Simulation summary

Sn$_{2}$HgSeTe$_{2}$ (I4/mmm, #139) by SevenNet-l3i5 (machine-learned potential) → volume 31.0 Å³ per atom